{"formula": "Hg₃Zn₃Se₄Te₂", "sg": "P3m1, #156", "case": "-1.5% [0001] uniaxial strain", "xc": "MACE-MPA-0+D3(BJ) (machine-learned potential)", "E_strain [meV atom⁻¹]": 1.240, "uniaxial stress (tension positive) [GPa]": -0.936}
{"formula": "Co₂NiAl", "sg": "Fm3̄m, #225", "case": "-1.6% [111] uniaxial strain", "xc": "PET-OMat-S (machine-learned potential)", "E_strain [meV atom⁻¹]": 3.430, "uniaxial stress (tension positive) [GPa]": -6.210}
{"formula": "BaNiO2", "sg": "Cmcm", "case": "+2.4% biaxial strain in the (100) plane, other dimensions held", "xc": "MACE-MPA-0 (machine-learned potential)", "E_strain [meV atom⁻¹]": 10.15, "average in-plane stress (σxx + σyy)/2 (tensile > 0) [GPa]": 3.686}
{"formula": "V₂Cu₃Ni₃", "sg": "Pmmm, #47", "case": "+1.2% [010] uniaxial strain", "xc": "PET-OMat-S (machine-learned potential)", "remark": "doubtful: it relaxed to a cell whose proportions differ from the given one's by over 8%", "E_strain [meV atom⁻¹]": 0.384, "uniaxial stress (tension positive) [GPa]": 0.805}
{"formula": "ordered MnSn₀.₅Ge₀.₅", "sg": "I4mm, #107", "case": "(001) in-plane biaxial strain of +2%", "xc": "MACE-MPA-0 (machine-learned potential)", "E_strain [meV atom⁻¹]": 1.991, "average in-plane stress (σxx + σyy)/2 (tensile > 0) [GPa]": 0.948}
{"formula": "Sr₃Sc₂O₇", "sg": "I4/mmm, #139", "case": "(001) in-plane biaxial strain of -0.75%", "xc": "MACE-MPA-0 (machine-learned potential)", "E_strain [meV atom⁻¹]": 1.213, "average in-plane stress (σxx + σyy)/2 (tensile > 0) [GPa]": -1.767}
{"formula": "C4H8N10O8", "sg": "P-1", "case": "+1.6% biaxial strain in the (010) plane", "xc": "r2SCAN+D3(BJ)", "E_strain [meV atom⁻¹]": 0.413, "average in-plane stress (σxx + σyy)/2 (tensile > 0) [GPa]": 0.425}
{"formula": "Ag₁₅P₄S₁₆Cl₃", "sg": "I4̄3d, #220", "case": "(110) in-plane biaxial strain of -3%", "xc": "PET-OMAD-S (machine-learned potential)", "remark": "doubtful: the cells may differ in a second way, such as a distortion that only some of them made, so their differences needn't come from the stated change", "E_strain [meV atom⁻¹]": 3.408, "average in-plane stress (σxx + σyy)/2 (tensile > 0) [GPa]": -1.213}
{"formula": "NaB6C", "sg": "Amm2", "case": "+2% biaxial strain in the (001) plane", "xc": "DFT-PBEsol", "E_strain [meV atom⁻¹]": 8.566, "average in-plane stress (σxx + σyy)/2 (tensile > 0) [GPa]": 8.449}
{"formula": "Zr₂Ta₃Cr", "sg": "R3̄m, #166", "case": "-1.2% [11̄00] uniaxial strain", "xc": "PET-OMAD-S (machine-learned potential)", "E_strain [meV atom⁻¹]": 0.858, "uniaxial stress (tension positive) [GPa]": -1.262}
{"formula": "NiAgCuAl", "sg": "Pmmm, #47", "case": "(001) in-plane biaxial strain of +3%", "xc": "DFT-PBEsol", "remark": "doubtful", "E_strain [meV atom⁻¹]": 13.01}
{"formula": "BaCaSr2Zn2Bi4", "sg": "Cm", "case": "+3% biaxial strain in the (001) plane", "xc": "DFT-PBEsol", "E_strain [meV atom⁻¹]": 9.826, "average in-plane stress (σxx + σyy)/2 (tensile > 0) [GPa]": 1.628}